According to r2SCAN+SOC, Mo3 W4 (No. 139) has a density of states within about 0.4 eV of the Fermi energy of 0.480 states/eV per atom.

At the AM05 level, a neutral C_i center in β-molybdenum digermanide (No. 139) (27 atoms per supercell) shows a density of states within about 0.4 eV of the Fermi energy of 0.272 states/eV per atom.

At the AM05 level, a neutral O_i center in Al3 Cu2 (No. 164) (30 atoms per supercell) shows a density of states within about 0.4 eV of the Fermi energy of 0.252 states/eV per atom.

According to r2SCAN+D3(BJ), a neutral Ta_Mo center (site 1 of 2) in Mo2 S8 Ta1 W1 (No. 156) (36 atoms per supercell) has a density of states within about 0.4 eV of the Fermi energy of 0.272 states/eV per atom.

At the PBE+D3(BJ) level, iridium ditelluride (No. 164) shows a density of states within about 0.4 eV of the Fermi energy of 0.526 states/eV per atom.

According to r2SCAN, a neutral Li_In center in In1 Li1 (No. 221) (32 atoms per supercell) has a density of states within about 0.4 eV of the Fermi energy of 0.294 states/eV per atom.

At the revTPSS level, Ta3Al3C5 (Cm) shows a density of states within about 0.4 eV of the Fermi energy of 0.276 states/eV per atom.

At the PBE level, C6 Nb1 Ta2 V3 (No. 174) shows a density of states within about 0.4 eV of the Fermi energy of 0.512 states/eV per atom.

According to PBEsol, a Ta_Nb center in C2 Nb1 Si1 (No. 186) (1 out of 8) has a density of states within about 0.4 eV of the Fermi energy of 0.376 states/eV per atom.

At the PBE level, Ge4 Hf1 Si4 Ti2 Zr1 (No. 5) shows a density of states within about 0.4 eV of the Fermi energy of 0.359 states/eV per atom and a mixing enthalpy with respect to C2 HfTiGe2Si2 and C2 ZrTiGe2Si2 of -0.022 meV atom⁻¹.

At the r2SCAN level, NiCuZn2 (Pmmm) shows a density of states within about 0.4 eV of the Fermi energy of 0.359 states/eV per atom.

At the PBEsol level, Co6 Ta1 Ti1 (No. 123) shows a density of states within about 0.4 eV of the Fermi energy of 1.202 states/eV per atom.

At the r2SCAN level, Ta substituting for Nb in NbSF2 (P4/mmm) (25% Ta) shows a density of states within about 0.4 eV of the Fermi energy of 0.463 states/eV per atom.

According to PBE, a S_N center (next to 4 Mo and 2 Nb) in Mo1 N2 Nb1 (No. 44) (doped with 12.5% sulfur) has a density of states within about 0.4 eV of the Fermi energy of 0.425 states/eV per atom.

According to LDA, a B_C center (site 3 of 3) in C5 Ge1 Si6 (No. 25) (doped with 10% boron) has a density of states within about 0.4 eV of the Fermi energy of 0.051 states/eV per atom.

At the r2SCAN+rVV10 level, a neutral Mo_Se center (next to 2 Mo and 1 Ti) in Mo3 S4 Se4 Ti1 (No. 25) (24 atoms per supercell) shows a density of states within about 0.4 eV of the Fermi energy of 0.273 states/eV per atom.